Relaxed structures from a DFT study of Si on C's site next to Ti on Si's site in SiC (P63mc)

They can include metastable forms and reference structures, such as a clean host or a free molecule. Learned potentials proposed many of the starting structures, and made any amorphous part.

A periodic cell (C199Si200Ti), relaxed in DD-r2SCAN (15.1% exact exchange):
400
Lattice="15.3472 0 0 -7.6736 13.291 0 0 0 20.0951" pbc="T T T"
Si 6.139 0.001 -0.001
Si 9.208 0.001 -0.001
Si -1.534 2.659 -0.001
Si 1.533 2.659 -0.001
Si 4.604 2.658 -0.001
Si 7.673 2.659 -0.001
Si 10.742 2.658 -0.001
Si -3.069 5.318 0.001
Si -0.001 5.317 0
Si 3.067 5.318 0.001
Si 6.139 5.316 -0.001
Si 9.207 5.316 -0.001
Si -4.604 7.976 -0.001
Si -1.535 7.975 0
Si 1.534 7.975 0
Si 4.603 7.976 -0.001
Si -3.07 10.632 -0.001
Si -0.001 10.632 0.001
Si 3.069 10.632 -0.001
C -0.001 0 1.881
C 3.067 -0.001 1.879
C 6.138 0.002 1.885
C 9.208 0.002 1.885
C 12.279 -0.001 1.879
C -1.534 2.659 1.881
C 1.533 2.659 1.881
C 4.605 2.658 1.886
C 7.673 2.659 1.886
C 10.741 2.658 1.885
C -3.069 5.318 1.884
C -0.001 5.317 1.884
C 3.068 5.318 1.884
C 6.139 5.316 1.886
C 9.207 5.316 1.885
C -4.604 7.976 1.881
C -1.535 7.975 1.884
C 1.534 7.975 1.884
C 4.603 7.976 1.881
C 7.673 7.977 1.879
C -6.14 10.633 1.881
C -3.07 10.632 1.881
C -0.001 10.632 1.884
C 3.069 10.632 1.881
C 6.139 10.633 1.881
Si -0.001 1.772 2.509
Si 3.066 1.77 2.505
Si 6.141 1.774 2.514
Si 9.205 1.774 2.514
Si 12.28 1.77 2.505
Si -1.535 4.431 2.511
Si 1.533 4.431 2.511
Si 4.602 4.432 2.508
Si 7.673 4.428 2.514
Si 10.745 4.432 2.508
Si -3.07 7.09 2.511
Si -0.001 7.089 2.512
Si 3.069 7.09 2.511
Si 6.139 7.093 2.505
Si 9.207 7.093 2.505
Si -4.606 9.748 2.509
Si -1.536 9.747 2.511
Si 1.535 9.747 2.511
Si 4.604 9.748 2.509
Si 7.673 9.748 2.509
Si -6.14 12.405 2.509
Si -3.073 12.404 2.505
Si -0.001 12.403 2.508
Si 3.072 12.404 2.505
Si 6.139 12.405 2.509
C -0.001 1.771 4.397
C 3.063 1.768 4.391
C 6.141 1.774 4.414
C 9.205 1.774 4.414
C 12.283 1.768 4.391
C -1.535 4.43 4.401
C 1.534 4.43 4.401
C 4.602 4.432 4.397
C 7.673 4.428 4.414
C 10.744 4.432 4.397
C -3.07 7.09 4.401
C -0.001 7.089 4.401
C 3.069 7.09 4.401
C 6.139 7.097 4.391
C 9.207 7.097 4.391
C -4.606 9.748 4.397
C -1.536 9.747 4.401
C 1.535 9.747 4.401
C 4.605 9.748 4.397
C 7.673 9.749 4.399
C -6.141 12.404 4.399
C -3.077 12.402 4.391
C -0.001 12.403 4.397
C 3.076 12.402 4.391
C 6.14 12.404 4.399
Si -0.001 0 5.021
Si -1.532 2.657 5.018
Si 1.531 2.657 5.018
Si 4.59 2.656 5.005
Si 7.673 2.659 5.045
Si 10.756 2.656 5.005
Si -3.068 5.318 5.022
Si -0.001 5.317 5.022
Si 3.067 5.318 5.022
Si 6.134 5.33 5.005
Si 9.212 5.33 5.005
Si -4.604 7.979 5.018
Si -1.535 7.975 5.022
Si 1.534 7.975 5.022
Si 4.603 7.979 5.018
Si 7.673 7.979 5.018
Si -6.14 10.634 5.021
Si -3.073 10.631 5.018
Si -0.001 10.631 5.022
Si 3.072 10.631 5.018
Si 6.139 10.634 5.021
Si -4.608 13.289 5.018
Si -1.545 13.281 5.005
Si 1.543 13.281 5.005
Si 4.607 13.289 5.018
C 4.572 2.65 6.879
C 10.774 2.65 6.879
C -1.528 2.655 6.9
C 1.527 2.655 6.9
C -3.068 5.318 6.906
C -0.001 5.317 6.905
C 3.067 5.318 6.906
C 6.13 5.349 6.879
C 9.216 5.349 6.879
C -4.604 7.983 6.9
C -1.535 7.975 6.905
C 1.534 7.975 6.905
C 4.603 7.983 6.9
C 7.673 7.979 6.903
C -6.141 10.634 6.905
C -3.076 10.628 6.9
C -0.001 10.631 6.906
C 3.075 10.628 6.9
C 6.14 10.634 6.905
C -7.674 13.29 6.905
C -4.608 13.289 6.903
C -1.559 13.268 6.879
C 1.558 13.269 6.879
C 4.607 13.289 6.903
C 7.673 2.659 6.999
Si 7.673 0.765 7.492
Si 1.531 0.885 7.535
Si 4.596 0.882 7.531
Si 10.75 0.882 7.531
Si 13.815 0.885 7.535
Si -0.001 3.544 7.534
Si 3.047 3.545 7.537
Si 12.299 3.545 7.537
Si 6.033 3.605 7.492
Si 9.313 3.605 7.492
Si -1.533 6.204 7.536
Si 1.532 6.204 7.536
Si 4.592 6.221 7.537
Si 7.673 6.211 7.531
Si 10.754 6.221 7.537
Si -3.07 8.861 7.534
Si -0.001 8.858 7.536
Si 3.069 8.861 7.534
Si 6.138 8.864 7.535
Si 9.208 8.864 7.535
Si -4.607 11.517 7.535
Si -1.546 11.5 7.537
Si 1.545 11.5 7.537
Si 4.606 11.517 7.535
Si 7.673 11.519 7.536
Ti 7.673 2.659 9.326
C 7.673 0.674 9.354
C 1.531 0.885 9.425
C 4.603 0.886 9.423
C 10.743 0.886 9.423
C 13.815 0.885 9.425
C -0.001 3.547 9.421
C 3.03 3.544 9.423
C 12.316 3.544 9.423
C 5.954 3.651 9.354
C 9.392 3.651 9.354
C -1.531 6.205 9.424
C 1.53 6.205 9.424
C 4.584 6.237 9.423
C 7.673 6.204 9.423
C 10.762 6.237 9.423
C -3.068 8.86 9.421
C -0.001 8.856 9.424
C 3.067 8.86 9.421
C 6.138 8.865 9.425
C 9.208 8.865 9.425
C -4.608 11.517 9.425
C -1.555 11.485 9.423
C 1.554 11.485 9.423
C 4.606 11.517 9.425
C 7.673 11.519 9.426
Si -1.518 2.658 10.049
Si 1.517 2.658 10.049
Si -3.063 5.321 10.045
Si -0.001 5.318 10.046
Si 3.062 5.321 10.046
Si -4.597 7.99 10.049
Si -1.535 7.975 10.046
Si 1.533 7.975 10.046
Si 4.595 7.99 10.049
Si 7.673 7.981 10.048
Si -3.079 10.618 10.049
Si -0.001 10.626 10.045
Si 3.078 10.618 10.049
Si 6.14 10.634 10.049
Si 9.206 10.634 10.049
Si -4.61 13.289 10.048
Si 4.609 13.289 10.048
Si 7.673 13.289 10.049
Si 4.56 2.664 10.051
Si 10.786 2.664 10.051
Si 6.112 5.352 10.051
Si 9.234 5.352 10.051
Si -1.553 13.251 10.051
Si 1.552 13.251 10.051
Si 7.673 2.659 11.673
C -0.001 -0.001 11.933
C -1.511 2.658 11.932
C 1.51 2.658 11.933
C 4.523 2.661 11.935
C 10.823 2.661 11.935
C -3.063 5.321 11.931
C -0.001 5.319 11.93
C 3.062 5.321 11.931
C 6.096 5.385 11.935
C 9.25 5.385 11.935
C -4.593 7.996 11.932
C -1.533 7.974 11.93
C 1.532 7.974 11.93
C 4.592 7.996 11.933
C 7.673 7.985 11.934
C -6.14 10.634 11.933
C -3.082 10.613 11.933
C -0.001 10.626 11.931
C 3.081 10.613 11.932
C 6.139 10.634 11.933
C -1.573 13.22 11.935
C 1.572 13.22 11.935
C -4.614 13.286 11.934
C 4.613 13.286 11.934
Si 5.972 1.676 12.601
Si 9.375 1.676 12.601
Si -0.001 1.771 12.565
Si 3.025 1.773 12.563
Si 12.321 1.773 12.563
Si -1.531 4.431 12.559
Si 1.53 4.431 12.56
Si 4.595 4.436 12.566
Si 10.751 4.436 12.566
Si 7.673 4.623 12.601
Si -3.067 7.093 12.559
Si -0.001 7.089 12.558
Si 3.066 7.093 12.56
Si 6.116 7.127 12.563
Si 9.23 7.127 12.563
Si -4.606 9.748 12.565
Si -1.537 9.743 12.56
Si 1.536 9.743 12.56
Si 4.605 9.748 12.565
Si 7.673 9.753 12.562
Si -6.144 12.403 12.562
Si -3.092 12.367 12.563
Si -0.001 12.395 12.566
Si 3.091 12.367 12.563
Si 6.143 12.403 12.562
C -0.001 7.089 14.45
C -0.001 1.771 14.455
C 3.058 1.771 14.455
C 6.109 1.755 14.48
C 9.237 1.755 14.48
C 12.288 1.771 14.455
C -1.535 4.431 14.451
C 1.533 4.431 14.452
C 4.605 4.43 14.457
C 10.742 4.43 14.457
C 7.673 4.465 14.48
C -3.07 7.09 14.451
C 3.069 7.09 14.452
C 6.135 7.099 14.455
C 9.211 7.099 14.455
C -4.606 9.748 14.455
C -1.536 9.747 14.452
C 1.535 9.747 14.452
C 4.605 9.748 14.455
C 7.673 9.75 14.452
C -6.142 12.404 14.452
C -3.077 12.397 14.455
C -0.001 12.406 14.457
C 3.076 12.397 14.455
C 6.141 12.404 14.452
Si 7.673 2.659 15.036
Si -0.001 0 15.074
Si -1.531 2.659 15.076
Si 1.53 2.659 15.076
Si 4.59 2.658 15.086
Si 10.756 2.658 15.085
Si -3.069 5.317 15.073
Si -0.001 5.317 15.071
Si 3.068 5.317 15.073
Si 6.133 5.329 15.085
Si 9.214 5.329 15.085
Si -4.602 7.978 15.076
Si -1.535 7.975 15.071
Si 1.534 7.975 15.071
Si 4.601 7.978 15.076
Si 7.673 7.979 15.074
Si -6.14 10.634 15.074
Si -3.071 10.63 15.076
Si -0.001 10.632 15.073
Si 3.07 10.63 15.076
Si 6.139 10.634 15.074
Si -4.608 13.289 15.074
Si -1.543 13.28 15.085
Si 1.542 13.28 15.085
Si 4.607 13.289 15.074
C 7.673 2.659 16.939
C -0.001 0 16.957
C 3.068 0 16.958
C 12.278 0 16.958
C -1.534 2.66 16.96
C 1.533 2.66 16.96
C 4.598 2.66 16.966
C 10.748 2.66 16.966
C -3.069 5.318 16.958
C -0.001 5.317 16.956
C 3.067 5.318 16.958
C 6.134 5.321 16.966
C 9.212 5.321 16.966
C -4.603 7.975 16.96
C -1.535 7.975 16.956
C 1.534 7.975 16.956
C 4.602 7.975 16.96
C 7.673 7.976 16.958
C -6.14 10.633 16.957
C -3.069 10.631 16.96
C -0.001 10.632 16.958
C 3.068 10.631 16.96
C 6.138 10.633 16.957
C -1.537 13.286 16.966
C 1.535 13.286 16.966
Si 1.534 0.887 17.585
Si 4.602 0.886 17.587
Si 7.673 0.888 17.58
Si 10.744 0.886 17.587
Si 13.813 0.887 17.585
Si -0.001 3.546 17.586
Si 3.067 3.547 17.589
Si 6.14 3.544 17.58
Si 9.206 3.544 17.58
Si 12.28 3.547 17.589
Si -1.534 6.203 17.584
Si 1.533 6.203 17.584
Si 4.601 6.204 17.589
Si 7.673 6.204 17.587
Si 10.745 6.204 17.589
Si -3.069 8.86 17.586
Si -0.001 8.86 17.584
Si 3.068 8.86 17.586
Si 6.138 8.861 17.585
Si 9.208 8.861 17.585
Si -4.605 11.519 17.585
Si -1.535 11.516 17.589
Si 1.534 11.516 17.589
Si 4.603 11.519 17.585
Si 7.673 11.519 17.584
C 1.534 0.887 19.474
C 4.603 0.886 19.476
C 7.673 0.888 19.474
C 10.743 0.886 19.476
C 13.812 0.887 19.474
C -0.001 3.546 19.475
C 3.068 3.546 19.478
C 6.14 3.544 19.474
C 9.207 3.544 19.474
C 12.278 3.546 19.478
C -1.535 6.203 19.475
C 1.534 6.203 19.475
C 4.602 6.203 19.478
C 7.673 6.204 19.476
C 10.744 6.203 19.478
C -3.069 8.86 19.475
C -0.001 8.86 19.475
C 3.068 8.86 19.475
C 6.138 8.861 19.474
C 9.208 8.861 19.474
C -4.604 11.519 19.474
C -1.535 11.518 19.478
C 1.534 11.518 19.478
C 4.603 11.519 19.474
C 7.673 11.519 19.474
Si -0.001 0 20.093
Si 3.068 0 20.092
Si 12.278 0 20.092
Si 7.673 7.976 20.092
Si -6.139 10.633 20.093
Si 6.138 10.633 20.093

A periodic cell (C199Si200Ti, charge -1, net moment 1 μB), relaxed in DD-r2SCAN (15.1% exact exchange):
400
Lattice="15.3472 0 0 -7.6736 13.291 0 0 0 20.0951" pbc="T T T"
Si 0 0 -0.002
Si 6.139 0.001 -0.001
Si 9.208 0.001 -0.001
Si -1.534 2.659 -0.001
Si 1.533 2.659 -0.001
Si 4.605 2.659 -0.001
Si 7.673 2.658 -0.001
Si 10.742 2.658 -0.001
Si -3.069 5.317 0.001
Si -0.001 5.317 0
Si 3.067 5.318 0.001
Si 6.139 5.316 -0.001
Si 9.207 5.316 -0.001
Si -4.603 7.975 -0.001
Si -1.535 7.974 0
Si 1.534 7.974 0
Si 4.602 7.975 -0.001
Si -6.139 10.633 -0.002
Si -3.069 10.631 -0.001
Si 0 10.631 0.001
Si 3.069 10.632 -0.001
Si 6.138 10.633 -0.002
C 0 0 1.881
C 3.067 -0.001 1.878
C 6.138 0.001 1.883
C 9.208 0.001 1.883
C 12.28 -0.001 1.877
C -1.534 2.659 1.881
C 1.533 2.659 1.881
C 4.604 2.658 1.883
C 7.673 2.658 1.882
C 10.742 2.657 1.883
C -3.069 5.317 1.883
C -0.001 5.317 1.884
C 3.067 5.318 1.883
C 6.139 5.317 1.883
C 9.207 5.316 1.883
C -4.603 7.976 1.881
C -1.535 7.974 1.884
C 1.534 7.975 1.884
C 4.603 7.976 1.88
C 7.673 7.977 1.877
C -6.139 10.633 1.881
C -3.07 10.631 1.881
C 0 10.631 1.883
C 3.07 10.631 1.88
C 6.139 10.633 1.881
Si 0 1.772 2.51
Si 3.067 1.77 2.506
Si 6.142 1.774 2.515
Si 9.205 1.773 2.515
Si 12.28 1.77 2.506
Si -1.535 4.43 2.513
Si 1.534 4.431 2.512
Si 4.602 4.432 2.509
Si 7.673 4.427 2.515
Si 10.744 4.431 2.511
Si -3.07 7.089 2.513
Si 0 7.089 2.513
Si 3.069 7.089 2.512
Si 6.139 7.092 2.505
Si 9.208 7.092 2.506
Si -4.605 9.747 2.51
Si -1.535 9.747 2.512
Si 1.535 9.747 2.512
Si 4.605 9.747 2.51
Si 7.674 9.748 2.51
Si -6.14 12.405 2.51
Si -3.073 12.404 2.506
Si 0 12.403 2.509
Si 3.073 12.404 2.505
Si 6.139 12.405 2.51
C 0 1.771 4.397
C 3.063 1.768 4.389
C 6.142 1.774 4.407
C 9.206 1.772 4.407
C 12.284 1.768 4.389
C -1.535 4.43 4.401
C 1.534 4.43 4.401
C 4.602 4.432 4.394
C 7.672 4.429 4.407
C 10.743 4.431 4.396
C -3.07 7.089 4.401
C 0 7.089 4.402
C 3.07 7.089 4.401
C 6.139 7.098 4.388
C 9.208 7.097 4.389
C -4.606 9.748 4.397
C -1.535 9.747 4.401
C 1.535 9.747 4.401
C 4.606 9.748 4.397
C 7.674 9.749 4.398
C -6.14 12.405 4.399
C -3.076 12.402 4.389
C 0 12.403 4.394
C 3.077 12.401 4.388
C 6.141 12.404 4.398
Si 0 0 5.022
Si 3.067 -0.001 5.021
Si -1.533 2.656 5.021
Si 1.533 2.657 5.02
Si 4.594 2.654 5.007
Si 10.753 2.653 5.01
Si -0.001 5.316 5.024
Si 3.069 5.317 5.024
Si 6.136 5.33 5.006
Si 9.209 5.328 5.01
Si 12.276 5.316 5.025
Si -4.606 7.977 5.021
Si -1.536 7.975 5.024
Si 1.535 7.975 5.024
Si 4.605 7.978 5.02
Si 7.673 7.978 5.02
Si -6.139 10.634 5.022
Si -3.072 10.632 5.02
Si 0 10.633 5.024
Si 3.073 10.632 5.02
Si 6.14 10.634 5.022
Si -1.543 13.285 5.007
Si 1.545 13.283 5.006
Si 4.607 13.29 5.02
Si 7.677 2.661 5.058
C 0.001 -0.001 6.905
C 3.068 -0.001 6.904
C 4.573 2.649 6.874
C 10.775 2.646 6.874
C -1.528 2.656 6.901
C 1.528 2.656 6.901
C -3.07 5.317 6.907
C -0.001 5.316 6.906
C 3.068 5.318 6.907
C 6.13 5.348 6.872
C 9.213 5.351 6.874
C -4.603 7.982 6.901
C -1.535 7.975 6.906
C 1.535 7.975 6.906
C 4.603 7.983 6.9
C 7.672 7.98 6.903
C -6.14 10.634 6.905
C -3.075 10.629 6.901
C 0 10.631 6.907
C 3.076 10.628 6.9
C 6.141 10.634 6.904
C -1.559 13.27 6.874
C 1.558 13.268 6.872
C 4.608 13.288 6.903
C 7.688 2.667 6.97
Si 7.67 0.779 7.497
Si 1.534 0.886 7.535
Si 4.607 0.888 7.533
Si 10.744 0.885 7.53
Si 13.814 0.886 7.535
Si -0.001 3.543 7.534
Si 3.054 3.543 7.539
Si 12.29 3.541 7.54
Si 6.044 3.595 7.497
Si 9.303 3.599 7.508
Si -1.535 6.202 7.537
Si 1.533 6.203 7.537
Si 4.599 6.217 7.538
Si 7.673 6.205 7.53
Si 10.746 6.216 7.54
Si -3.071 8.861 7.534
Si 0 8.86 7.537
Si 3.071 8.862 7.534
Si 6.139 8.863 7.535
Si 9.208 8.863 7.535
Si -4.605 11.519 7.535
Si -1.543 11.507 7.539
Si 1.545 11.507 7.538
Si 4.606 11.518 7.535
Si 7.674 11.52 7.535
C 7.685 0.623 9.332
Ti 7.625 2.63 9.331
C 5.916 3.686 9.332
C 9.424 3.669 9.321
C 1.533 0.885 9.426
C 4.609 0.889 9.423
C 10.745 0.887 9.423
C 13.817 0.885 9.425
C 0 3.546 9.421
C 3.024 3.543 9.425
C 12.323 3.542 9.425
C -1.531 6.205 9.425
C 1.53 6.205 9.425
C 4.582 6.246 9.425
C 7.675 6.204 9.423
C 10.764 6.243 9.425
C -3.068 8.86 9.421
C 0 8.856 9.425
C 3.068 8.86 9.421
C 6.139 8.866 9.425
C 9.209 8.866 9.425
C -4.606 11.519 9.426
C -1.559 11.481 9.425
C 1.561 11.479 9.425
C 4.609 11.517 9.425
C 7.675 11.52 9.426
Si 0.001 -0.001 10.047
Si 3.072 0.002 10.047
Si 12.279 0.001 10.046
Si -1.519 2.659 10.048
Si 1.517 2.659 10.048
Si 4.57 2.674 10.046
Si 10.771 2.676 10.041
Si -3.067 5.318 10.042
Si -0.001 5.317 10.044
Si 3.066 5.32 10.043
Si 9.238 5.332 10.041
Si 6.111 5.351 10.049
Si -4.596 7.989 10.048
Si -1.535 7.974 10.044
Si 1.535 7.975 10.044
Si 4.596 7.992 10.048
Si 7.675 7.976 10.046
Si -6.14 10.635 10.047
Si -3.078 10.618 10.048
Si 0.001 10.628 10.043
Si 3.08 10.617 10.048
Si 6.141 10.635 10.047
Si -1.538 13.255 10.046
Si 1.55 13.25 10.049
Si 7.664 2.653 11.672
C 0.001 -0.001 11.934
C -1.511 2.658 11.933
C 1.51 2.658 11.933
C 4.524 2.662 11.936
C 10.823 2.66 11.935
C -3.064 5.32 11.931
C 0 5.319 11.93
C 3.063 5.321 11.931
C 6.097 5.388 11.939
C 9.25 5.385 11.935
C -4.593 7.996 11.933
C -1.533 7.974 11.93
C 1.533 7.974 11.93
C 4.593 7.997 11.934
C 7.674 7.986 11.934
C -6.14 10.634 11.934
C -3.082 10.612 11.933
C 0 10.626 11.931
C 3.083 10.612 11.934
C 6.141 10.634 11.934
C -1.572 13.22 11.936
C 1.575 13.219 11.939
C -4.612 13.287 11.935
C 4.614 13.286 11.934
Si 5.977 1.679 12.608
Si 9.366 1.682 12.597
Si 0 1.771 12.564
Si 3.029 1.775 12.561
Si 12.317 1.774 12.56
Si -1.532 4.43 12.557
Si 1.531 4.431 12.557
Si 4.599 4.435 12.564
Si 10.747 4.433 12.561
Si 7.674 4.613 12.597
Si -3.068 7.091 12.557
Si 0 7.089 12.556
Si 3.068 7.092 12.557
Si 6.118 7.125 12.563
Si 9.229 7.122 12.56
Si -4.605 9.747 12.564
Si -1.536 9.744 12.557
Si 1.537 9.744 12.557
Si 4.606 9.748 12.564
Si 7.674 9.752 12.559
Si -6.142 12.403 12.56
Si -3.088 12.369 12.561
Si 0.001 12.399 12.564
Si 3.09 12.369 12.563
Si 6.143 12.403 12.559
C 0 7.089 14.449
C -0.001 1.771 14.456
C 3.057 1.77 14.455
C 6.103 1.752 14.491
C 9.238 1.754 14.483
C 12.288 1.77 14.455
C -1.535 4.43 14.451
C 1.534 4.43 14.451
C 4.605 4.43 14.459
C 10.741 4.43 14.457
C 7.672 4.466 14.483
C -3.07 7.089 14.451
C 3.069 7.09 14.451
C 6.135 7.1 14.457
C 9.211 7.099 14.455
C -4.606 9.747 14.456
C -1.536 9.746 14.451
C 1.535 9.747 14.451
C 4.606 9.748 14.456
C 7.674 9.75 14.452
C -6.141 12.404 14.452
C -3.078 12.396 14.455
C -0.001 12.406 14.459
C 3.077 12.396 14.457
C 6.141 12.404 14.452
Si 7.671 2.657 15.032
Si 0 -0.001 15.072
Si -1.532 2.658 15.074
Si 1.53 2.659 15.075
Si 4.589 2.656 15.087
Si 10.754 2.656 15.083
Si -3.071 5.316 15.07
Si -0.001 5.317 15.069
Si 3.069 5.316 15.071
Si 6.134 5.328 15.084
Si 9.212 5.328 15.083
Si -4.603 7.977 15.074
Si -1.535 7.974 15.069
Si 1.534 7.975 15.069
Si 4.602 7.978 15.075
Si 7.674 7.979 15.072
Si -6.14 10.633 15.072
Si -3.071 10.629 15.075
Si 0 10.633 15.071
Si 3.071 10.63 15.075
Si 6.14 10.634 15.072
Si -4.608 13.289 15.072
Si -1.544 13.28 15.087
Si 1.542 13.281 15.084
Si 4.607 13.289 15.072
C 7.673 2.658 16.94
C 0 0 16.957
C 3.068 0 16.958
C 12.279 0 16.958
C -1.534 2.66 16.959
C 1.533 2.66 16.96
C 4.596 2.661 16.968
C 10.748 2.66 16.966
C -3.068 5.317 16.958
C -0.001 5.317 16.956
C 3.067 5.318 16.958
C 6.133 5.321 16.966
C 9.213 5.321 16.966
C -4.603 7.975 16.959
C -1.535 7.974 16.956
C 1.534 7.974 16.956
C 4.602 7.975 16.96
C 7.673 7.976 16.958
C -6.139 10.633 16.957
C -3.069 10.631 16.96
C 0 10.631 16.958
C 3.068 10.631 16.96
C 6.139 10.633 16.957
C -1.537 13.283 16.968
C 1.536 13.285 16.966
Si 1.534 0.887 17.584
Si 4.603 0.886 17.587
Si 7.673 0.888 17.58
Si 10.743 0.886 17.586
Si 13.813 0.887 17.584
Si -0.001 3.546 17.585
Si 3.066 3.547 17.59
Si 6.14 3.544 17.58
Si 9.206 3.543 17.579
Si 12.279 3.546 17.589
Si -1.535 6.203 17.583
Si 1.533 6.203 17.583
Si 4.601 6.204 17.589
Si 7.673 6.203 17.586
Si 10.745 6.203 17.589
Si -3.069 8.86 17.585
Si 0 8.86 17.583
Si 3.068 8.86 17.585
Si 6.138 8.861 17.584
Si 9.209 8.861 17.584
Si -4.604 11.518 17.584
Si -1.534 11.515 17.59
Si 1.534 11.516 17.589
Si 4.604 11.518 17.584
Si 7.673 11.519 17.584
C 1.534 0.887 19.473
C 4.603 0.886 19.476
C 7.673 0.887 19.473
C 10.744 0.886 19.475
C 13.813 0.887 19.473
C -0.001 3.546 19.474
C 3.067 3.546 19.478
C 6.14 3.544 19.473
C 9.207 3.544 19.473
C 12.278 3.546 19.478
C -1.535 6.203 19.474
C 1.533 6.203 19.474
C 4.602 6.203 19.478
C 7.673 6.204 19.475
C 10.744 6.203 19.478
C -3.069 8.86 19.474
C 0 8.86 19.474
C 3.068 8.86 19.474
C 6.138 8.861 19.473
C 9.209 8.861 19.473
C -4.604 11.518 19.473
C -1.535 11.517 19.478
C 1.534 11.517 19.478
C 4.604 11.518 19.473
C 7.673 11.519 19.474
Si 3.068 0 20.092
Si 12.278 0 20.092
Si 7.673 7.976 20.092
